Sc$_{4}$C$_{2}$F$_{3}$ (P$\bar{3}$m1, no. 164), sheet, 2-layer stack by DFT (r2SCAN) → near-Fermi-level density of states (DOS, window half-width ≈ 0.2 eV) 0.299 states/eV per atom
Sc$_{2}$NiAl, (110) film, about 9 Å thick, with indium in place of the outermost aluminum by DFT (r2SCAN) → near-Fermi-level density of states (DOS, window half-width ≈ 0.2 eV) 0.743 states/eV per atom
HfRuSi (Pnma), (010) surface, 6.1 Å film by DFT-PBEsol → near-Fermi-level density of states (DOS, window half-width ≈ 0.2 eV) 0.647 states/eV per atom
CaMgGa$_{2}$Al, (100) film, about 11 Å thick, with germanium in place of the outermost aluminum by DFT (LDA) → near-Fermi-level density of states (DOS, window half-width ≈ 0.2 eV) 0.427 states/eV per atom
La$_{3}$AuAg$_{3}$ (Imm2, no. 44), (100) face, 7.4 Å thick film by DFT (r2SCAN) → near-Fermi-level density of states (DOS, window half-width ≈ 0.2 eV) 0.834 states/eV per atom
Pt$_{2}$NiCu$_{5}$ (R3m, no. 160), (11$\bar{2}$0) face, 6.6 Å thick film by optB88-vdW → near-Fermi-level density of states (DOS, window half-width ≈ 0.2 eV) 0.822 states/eV per atom, largest local spin magnetic moment μ$_{spin}$ 0.703 μ_B
MoFePtNi, (100) film, about 7 Å thick, with ruthenium in place of the outermost iron by optB86b-vdW (remark: doubtful) → near-Fermi-level density of states (DOS, window half-width ≈ 0.2 eV) 1.148 states/eV per atom, DOS spin polarization near E$_{F}$ -9.40 %, largest local spin magnetic moment μ$_{spin}$ 1.970 μ_B
VMoN$_{2}$ (P$\bar{6}$m2, no. 187), (11$\bar{2}$0) face, 8.4 Å thick film by DFT-PBEsol → near-Fermi-level density of states (DOS, window half-width ≈ 0.2 eV) 0.440 states/eV per atom
Ru$_{2}$RhAl$_{3}$ (P4/mmm, no. 123), (110) face, 8.4 Å thick film by DFT-PBEsol → near-Fermi-level density of states (DOS, window half-width ≈ 0.2 eV) 0.777 states/eV per atom
Co$_{6}$GaAl$_{5}$ (Cmmm, no. 65), (010) face, 12.0 Å thick film by OFR2 → near-Fermi-level density of states (DOS, window half-width ≈ 0.2 eV) 0.517 states/eV per atom
HfZrSbAs (P$\bar{6}$m2, no. 187) by DFT-PBEsol → near-Fermi-level density of states (DOS, window half-width ≈ 0.2 eV) 0.255 states/eV per atom, Hill shear modulus 62.65 GPa, Young's modulus E in the Hill approximation 160.1 GPa, c$_{11}$ 166.8 GPa, c$_{12}$ 85.44 GPa, c$_{13}$ 97.68 GPa
Ti$_{5}$WRu$_{6}$, (001) film, thickness ≈ 13 Å, indexed as {110} in the underlying cubic cell, Ir substituted for the outermost Ru by optB88-vdW → near-Fermi-level density of states (DOS, window half-width ≈ 0.2 eV) 0.497 states/eV per atom
Mg$_{2}$Y$_{3}$Au$_{2}$AgIn (Amm2, no. 38) by optPBE-vdW → near-Fermi-level density of states (DOS, window half-width ≈ 0.2 eV) 0.728 states/eV per atom
Au5Cu (P-62m), (10-10) surface, 8.5 Å film by hybrid DFT (HSE06) (remark: doubtful) → near-Fermi-level density of states (DOS, window half-width ≈ 0.2 eV) 0.222 states/eV per atom
Ta$_{7}$Mo (R$\bar{3}$m, no. 166), (11$\bar{2}$0) face, 4.6 Å thick film by hybrid DFT (HSE06) (remark: doubtful) → near-Fermi-level density of states (DOS, window half-width ≈ 0.2 eV) 1.038 states/eV per atom
ScTi$_{4}$Rh$_{5}$ (P4/mmm, no. 123), (110) face, 8.4 Å thick film by DFT-PBEsol → near-Fermi-level density of states (DOS, window half-width ≈ 0.2 eV) 0.829 states/eV per atom
ZrIrCu (Cmcm), (100) surface, 6.3 Å film by DFT (LDA) → near-Fermi-level density of states (DOS, window half-width ≈ 0.2 eV) 0.638 states/eV per atom
ScGeTe, (100) film, slab thickness of about 10 Å, indexed in the ordered cell, Te atoms nearest the surface replaced with S by hybrid DFT (HSE06) → near-Fermi-level density of states (DOS, window half-width ≈ 0.2 eV) 0.229 states/eV per atom
WCu4Al3 (P4/mmm), (110) surface, 9.7 Å film by r²SCAN+SOC (remark: doubtful) → near-Fermi-level density of states (DOS, window half-width ≈ 0.2 eV) 0.254 states/eV per atom
Fe3Al2Si (P63/mmc), (10-10) surface, 4.1 Å film by HISS → near-Fermi-level density of states (DOS, window half-width ≈ 0.2 eV) 0.095 states/eV per atom, DOS spin polarization near E$_{F}$ 76.74 %, largest local spin magnetic moment μ$_{spin}$ 3.015 μ_B
VRh$_{3}$ (P6$_{3}$/mmc, no. 194) by hybrid DFT (HSE06) → near-Fermi-level density of states (DOS, window half-width ≈ 0.2 eV) 0.469 states/eV per atom
CaYPt2 (P4/mmm), (110) surface, 7.3 Å film by DFT (r2SCAN) (remark: doubtful) → near-Fermi-level density of states (DOS, window half-width ≈ 0.2 eV) 0.569 states/eV per atom
Ti$_{2}$NiAl$_{3}$ (P6$_{3}$/mmc, no. 194), (10$\bar{1}$0) face, 8.8 Å thick film by DFT (r2SCAN) → near-Fermi-level density of states (DOS, window half-width ≈ 0.2 eV) 0.574 states/eV per atom, DOS spin polarization near E$_{F}$ -14.93 %, largest local spin magnetic moment μ$_{spin}$ 1.044 μ_B
Sc$_{3}$AgIn$_{2}$ (P$\bar{3}$m1, no. 164), (10$\bar{1}$0) face, 8.5 Å thick film by BEEF-vdW → near-Fermi-level density of states (DOS, window half-width ≈ 0.2 eV) 1.135 states/eV per atom